a-InGaZnO₄ at a low density of 4.75 g/cm³, In atom (bonded to 5 O; 2.48 Å from the defect) at interstitial H (charge -1; as a hydroxyl; nearest metals In at 2.5 Å, Zn at 2.7 Å, Zn at 2.7 Å, In at 3.6 Å and Ga at 3.6 Å) by DFT (r2SCAN) (remark: not checked against measurements; a learned potential made the glass; metals trap two of the electrons, and in HSE06 such forms are almost never as stable as charge +1; without the cell's charged background, about 0.2 eV higher per unit of positive charge; with the core hole its sign may differ) -> initial-state In 1s binding energy relative to the average for indium in the defect-free film -0.34 eV, initial-state In 1s core-level binding energy shift relative to the same atom in the defect-free structure -0.04 eV
hydroxylated (101) face of α-cristobalite SiO₂ with 4.9 OH nm⁻² present as single silanols, band of the O-H stretch of OH bonded to Hf (the 3rd highest in wavenumber of 3 such; one mode per cell) at the reacting site before the step Hf-O-H* + InMe3 → Hf-O-InMe2* + CH4 (earlier: HfCl4 binds at O-H and loses Cl as HCl, then H2O replaces the grafted group's Cl with OH, releasing HCl (three times)), cell area 1.6 nm² by r2SCAN+rVV10 (remark: such values missed their lab check in r2SCAN+rVV10) -> harmonic vibrational frequency 3807 cm⁻¹, ν_anh (Morse estimate) 3623 cm⁻¹, harmonic frequency with H replaced by D 2771 cm⁻¹
β-Si₃N₄ in P6₃/m, #176, C_Si-Al_Si, spin magnetic moments of 0 and 1 μB in charge states -1 and -2, respectively by hybrid DFT (HSE06) (remark: the pair isn't bound at some charges; from an extrapolated curve; such barriers missed their lab check, and real ones can be far lower) -> Marcus electron-capture barrier, q = -1 0.04 eV, Eb (Marcus), hole capture, q = -2 1.23 eV
single layer SnGeSe₂ of SnS type (upper: Ge and Se, lower: Sn and Se), paraelectric reference structure, lattice constants of the ferroelectric phase by DFT (PBEsol) (remark: not checked against measurements) -> energy relative to the polar phase 53.96 meV per 4-atom cell
wet-chemical oxidation of the Ge–Ge bond in the germanium model GeH(OH)₂-GeH₃ with aqueous H₂SO₅ as the oxidant, 3 extra waters included explicitly, relative to the preassociated etchant at 1 M, multistep oxidation path by ωB97M-V/SMD//B3LYP-D4 (remark: this method missed its lab check; the change with temperature is unreliable; B3LYP-D4 and ωB97M-V disagree, so the saddle may be misplaced; probably too high, as this functional overestimates saddles with a long O-O bond; ωB97M-V's barriers for Ge and SiGe are far above those from measured etch rates) -> overall free-energy barrier ΔG‡ (80 °C, largest climb from the reactants or any earlier minimum) 110.0 kJ/mol, log10 of the per-bond transition state theory rate in s⁻¹ at 80 °C with 1 M preformed etchant complex -3.4, overall free-energy barrier ΔG‡ (130 °C, largest climb from the reactants or any earlier minimum) 120.1 kJ/mol, log10 of the per-bond transition state theory rate in s⁻¹ at 130 °C with 1 M preformed etchant complex -2.6
wurtzite Zn₀.₆₇Mg₀.₃₃O:Si with 4.17% cation-site substitution and 4.17% of cation sites vacant for charge compensation, stress-free, single Zn₂₈Mg₁₆Si₂O₄₈ special quasirandom structure, collective polarization reversal through the hexagonal-BN-like intermediate by HSE06 on r2SCAN+rVV10 geometries (remark: not checked against measurements) -> barrier height for polarization switching 55.1 meV per formula unit
amorphous In-Zn oxide (In:Zn = 5:1), O atom (bonded to 4 In; 2.95 Å from the defect) at an O vacancy holding one H (charge +1; as H on metal; the missing O was bonded to 3 In and 1 Zn; nearest metals In at 2.1 Å, In at 2.2 Å, In at 2.6 Å, Zn at 3.3 Å and In at 3.4 Å) by LAK on r2SCAN geometries (remark: such values missed their lab check; a learned potential made the glass; the sign means little, as η is near 1) -> NQCC C_Q for ¹⁷O 1.27 MHz
short-circuited TiN(111)/AlN(0001)/TiN(111) capacitor with a wurtzite film and Ti-terminated electrodes, 8 cation planes thick, rock-salt TiN strained to fit the film, abrupt single-domain model, with 1 N added for each outermost cation at its top interface, polarized toward the top interface by TASK on r2SCAN+rVV10 geometries (remark: not checked against measurements; sensitive to spin in the reference capacitor) -> change in electron barrier height at the top interface relative to the stoichiometric interface 0.59 eV